* Mn10Sn3Si3 in P-62m, (11-22) surface: r2SCAN surface energy 1.0 J/m2